At the RPBE level, hcp Ru Σ7 (21$\bar{3}$0)[0001] symmetrical tilt grain boundary with Mg impurity (0.61 nm² per solute atom) (remark: the same calculation in r2SCAN missed its lab check) shows a ΔE$_{seg}$ for the most stable segregation site, bulk Ru substitutional reference (negative = attractive) of -1.58 eV.